crystal, space group, method, result
SrFe₂O₃, "Cmmm, orthorhombic", GGA-PBEsol, D_calc 5.367 g/cm³; average nearest-neighbor distance ⟨dNN⟩ 2.018 Å; a 3.846 Å; length of lattice vector b 11.45 Å; unit cell dimension c 3.475 Å; Fe-site bond length averaged over the 4 nearest neighbours 1.914 Å
ordered Cd₀.₆Hg₀.₄S₀.₆Se₀.₄, "R3m, rhombohedral", PBEsol+D3, average volume per atom 25.2 Å³ per atom